First-principles data

orthorhombic AlAgO2, (100) facet, d_slab = 13.4 Å
functional: r²SCAN+D3(BJ)-ATM
electron affinity: 4.59 eV

W3Ta2C5 in No. 38, neutral vacant C site (site 3 of 3), 30-atom supercell
functional: r2SCAN
DOS near EF (about ±0.4 eV): 0.419 states/eV per atom

LiNbFeSn in F-43m
functional: SevenNet-l3i5+D3(BJ) (machine-learned potential)
G_VRH: 23.72 GPa
E_Hill: 68.35 GPa
elastic stiffness c11: 226.1 GPa
elastic stiffness c12: 174.8 GPa
elastic stiffness c44: 22.51 GPa
Poisson's ratio (Voigt–Reuss–Hill average): 0.441

Ca2SrBa9 in No. 123, neutral C at an interstitial site, 24-atom supercell
functional: r2SCAN
maximum host-atom displacement: 0.581 Å

SnFr2I4 in No. 139, (001) facet, d_slab = 9.6 Å
functional: r²SCAN+SOC
remark: doubtful: it includes the strain energy of another functional's geometry
surface formation energy: 0.07 J/m²

ordered RbInSe0.5S1.5 in No. 6
functional: MN15
remark: doubtful: it includes the strain energy of another functional's geometry
alloy formation enthalpy from the R-3m parent compounds RbInS2 and RbInSe2: 7.933 meV per atom

GaBAs2 in No. 156, neutral vacant As site (next to 3 B and 1 Ga), 36-atom supercell, elemental reference states
functional: rMS-RPBEl
remark: doubtful
defect formation enthalpy ΔHf: 1.12 eV

TeSePtS6 in Cm
functional: rev-vdW-DF2
remark: doubtful: it relaxed to a cell whose proportions differ from the given one's by over 8%
formation energy: -0.11 eV per atom

HgAg2Br2I2 in No. 3, neutral vacant Br site, 28-atom supercell
functional: r2SCAN
remark: doubtful: the moment doesn't fit the electron count, so bands are partly filled on this k-mesh
theoretical largest gap near EF: 0.596 eV
theoretical highest occupied to lowest unoccupied eigenvalue gap: 0.000 eV

Zn6CuV in No. 123
functional: optB88-vdW
DOS near EF (about ±0.4 eV): 0.441 states/eV per atom

SrMgSi4 in P6/mmm
functional: HSE06
DOS near EF (about ±0.4 eV): 0.347 states/eV per atom

AlPt8, (100)-oriented slab, slab thickness ca. 8 Å, Miller indices {110} referred to the underlying cubic lattice
functional: v2-sregTM
WF: 5.23 eV

MoZrTe4 in No. 8
functional: r²SCAN+rVV10
formation energy: -0.55 eV per atom

PdRuYSi2 in No. 119, neutral H at an interstitial site, 25-atom supercell, elemental reference states
functional: TM
remark: doubtful: it includes the strain energy of another functional's geometry
defect formation enthalpy ΔHf: 0.19 eV

MoSi2 in No. 62, (001) facet, d_slab = 4.2 Å
functional: LDA
theoretical Eg: 0.00 eV

Ru5Cu3Ni in No. 44
functional: r2SCAN
density: 11.01 g/cc
nearest-neighbor distance averaged over all atoms: 2.571 Å
cell parameter a: 3.658 Å
unit-cell edge length b: 7.973 Å
c-axis length: 7.807 Å
average distance from Cu to its 12 nearest neighbors: 2.619 Å

InK4Br5 in No. 87, (001) facet, d_slab = 13.1 Å
functional: MS-B86bl
theoretical lowest direct band-gap energy E_dir: 3.805 eV

Ru4VSc3 in No. 123, Nb substituting for Sc (14-fold site), 1-in-12 replacement
functional: PBEsol
remark: doubtful
substitution energy: -0.13 eV

ordered ZnS0.75Te0.125Se0.125 in No. 6
functional: Stillinger-Weber (force field)
polycrystalline transverse sound velocity: 2.666 km s⁻¹
Debye temperature derived from elastic moduli: 321.2 K

AuSrP in No. 47, Te substituting for P, Te doping level: 25%
functional: r2SCAN
cell parameter a: 4.425 Å
unit-cell edge length b: 4.383 Å
c-axis length: 7.694 Å
mean dopant-site bond length (CN = 3): 2.789 Å
change in average atomic volume: 6.742 %

Cu2AgPd3 in No. 123, neutral vacant Pd site (8-fold site), 24-atom supercell
functional: r²SCAN+D3(BJ)
remark: doubtful
DOS near EF (about ±0.4 eV): 0.817 states/eV per atom

InCu2TlCl6 in No. 148, neutral Cl-on-In antisite defect, 40-atom supercell
functional: LDA
remark: doubtful: the moment doesn't fit the electron count, so bands are partly filled on this k-mesh
net spin magnetisation per cell: 0.660 Bohr magnetons
largest atomic spin magnetic moment: 0.060 Bohr magnetons

Cu2Al3 in P-3m1, Ir substituting for Al (11-fold site), 1 in 18
functional: HSE06
remark: doubtful
substitution energy: -1.87 eV

Zn7AlSc2Ca2 in No. 35, close dopant pair
functional: r2SCAN
remark: doubtful
pairwise interaction energy ΔE_int (positive = repulsive): -0.001 eV

ordered Al0.75Ga0.25BiS2 in No. 2
functional: PBEsol
alloy formation enthalpy from the C2/c parent compounds AlBiS2 and GaBiS2: 0.922 meV per atom

ordered Al0.5In0.5VO4 in No. 12
functional: LDA+U
theoretical Eg: 3.16 eV

MnPt2Al, (110) film, about 12 Å thick, with In for the outermost Al
functional: HSE06
magnetic moment per atom: 1.14 μ_B/atom

Mn2SrF6 in No. 162
functional: PBEsol+DMFT
max. long-lived d moment (PM state): 4.919 Bohr magnetons
maximum short-time (τ = 0) d-shell moment: 4.927 Bohr magnetons

ScBa2P2 in No. 15, neutral vacant P site, 30-atom supercell, elemental reference states
functional: r2SCAN
defect formation enthalpy ΔHf: 4.38 eV

Sr4In2Ga in R-3m, (10-11) surface, 14.3 Å film
functional: r2SCAN
DOS near EF (about ±0.2 eV): 0.950 states/eV per atom

GaPt6Ti in No. 123
functional: HSE06
DOS near EF (about ±0.4 eV): 0.393 states/eV per atom

CoRuTa in No. 194
functional: r2SCAN
bulk modulus K: 279 GPa